{"compound": "Li2PdIn", "space_group": "F-43m", "system": "(111) surface", "method": "r2SCAN+rVV10", "surface energy [J/m2]": 0.9}
{"compound": "Pr2PdGa7", "space_group": "No. 115", "system": "(1 1 0) surface plane", "method": "r2SCAN", "surface energy [J/m2]": 1.0}
{"compound": "Ta4FeGa", "space_group": "No. 124", "system": "(1 0 0) surface plane", "method": "r2SCAN", "surface energy [J/m2]": 2.5}
{"compound": "TaNbCu2Al2", "space_group": "No. 38", "system": "(1 1 1) surface plane", "method": "r2SCAN", "surface energy [J/m2]": 2.5}
{"compound": "HfAl", "space_group": "No. 123", "system": "(1 1 0) surface plane", "method": "r2SCAN", "surface energy [J/m2]": 1.7}
{"compound": "Y6BeSe5", "space_group": "No. 12", "system": "(1 0 -1) surface plane", "method": "r2SCAN", "surface energy [J/m2]": 0.7}
{"compound": "Hf3SiO8", "space_group": "No. 5", "system": "(0 0 1) surface plane", "method": "r2SCAN", "surface energy [J/m2]": 1.4}
{"compound": "Li8CeO6", "space_group": "No. 148", "system": "(2-1-16) surface plane", "method": "r2SCAN", "surface energy [J/m2]": 0.8}
{"compound": "β-lithium stannate", "system": "(0 0 1) surface plane", "method": "r2SCAN", "remark": "may be polar", "surface energy [J/m2]": 3.0}
{"compound": "Nb4GaC2", "space_group": "No. 194", "system": "(10-11) surface plane", "method": "r2SCAN", "surface energy [J/m2]": 2.5}
{"compound": "L12 ScIr3", "system": "(1 1 0) surface plane", "method": "r2SCAN", "surface energy [J/m2]": 2.5}
{"compound": "Ba2BiInSe5", "space_group": "No. 36", "system": "(0 1 0) surface plane", "method": "r2SCAN", "surface energy [J/m2]": 0.4}
{"compound": "A-site-ordered perovskite SrCu3Ru4O12", "system": "(3 1 0) surface plane", "method": "r2SCAN", "surface energy [J/m2]": 1.5}
{"compound": "Sc2Ni", "space_group": "No. 227", "system": "(2 1 0) surface plane, without spin polarization", "method": "r2SCAN+rVV10", "surface energy [J/m2]": 1.8}
{"compound": "Sn2MoO6", "space_group": "No. 14", "system": "(1 0 1) surface plane", "method": "r2SCAN", "surface energy [J/m2]": 0.6}
{"compound": "Fe13Si2", "space_group": "No. 2", "system": "(0 1 0) surface plane", "method": "r2SCAN", "surface energy [J/m2]": 2.2}
{"compound": "Fe4Ni5Zn", "space_group": "No. 47", "system": "(0 0 1) surface plane", "method": "r2SCAN", "surface energy [J/m2]": 2.0}
{"compound": "Sc2BiTe", "space_group": "No. 166", "system": "(10-17) surface plane", "method": "r2SCAN", "surface energy [J/m2]": 0.6}
{"compound": "ScTcSn4", "space_group": "No. 140", "system": "(1 1 0) surface plane", "method": "r2SCAN", "surface energy [J/m2]": 1.0}
{"compound": "GaAlN2", "space_group": "No. 33", "system": "(2 1 0) surface plane", "method": "r2SCAN+rVV10", "surface energy [J/m2]": 2.4}
{"compound": "Sr2CuSi3", "space_group": "No. 69", "system": "(1 1 1) surface plane", "method": "r2SCAN", "surface energy [J/m2]": 0.9}
{"compound": "monoclinic dinitrogen tetroxide", "space_group": "No. 14", "system": "(1 1 -1) surface plane", "method": "r2SCAN+rVV10", "surface energy [J/m2]": 0.1}
{"compound": "Ba5Al6O14", "space_group": "No. 36", "system": "(1 0 1) surface plane", "method": "r2SCAN", "surface energy [J/m2]": 0.9}
{"compound": "Rb2Zn5As4", "space_group": "No. 63", "system": "(0 0 1) surface plane", "method": "r2SCAN", "surface energy [J/m2]": 0.4}
{"compound": "Ag2CdZn3Ga2Se8", "space_group": "No. 1", "system": "(0 1 1) surface plane", "method": "r2SCAN", "surface energy [J/m2]": 0.3}
{"compound": "Ti4ON3", "space_group": "No. 221", "system": "(1 0 0) surface plane", "method": "r2SCAN", "surface energy [J/m2]": 1.4}
{"compound": "P4S3", "space_group": "Pnma", "system": "(211) surface", "method": "r2SCAN+rVV10", "surface energy [J/m2]": 0.1}
{"compound": "Mg3Te2Se", "space_group": "No. 9", "system": "(3 3 -1) surface plane", "method": "r2SCAN+rVV10", "surface energy [J/m2]": 0.5}
{"compound": "SmGaSb2", "space_group": "C2221", "system": "(131) surface", "method": "r2SCAN", "surface energy [J/m2]": 0.7}
{"compound": "Zr2ON2", "space_group": "C2/m", "system": "(001) surface", "method": "r2SCAN+rVV10", "surface energy [J/m2]": 1.8}
{"compound": "K2SO3 (potassium sulfite)", "space_group": "No. 164", "system": "(11-22) surface plane", "method": "r2SCAN+rVV10", "surface energy [J/m2]": 0.5}
{"compound": "ScTi4N5", "space_group": "No. 12", "system": "(3 1 -2) surface plane", "method": "r2SCAN", "surface energy [J/m2]": 1.5}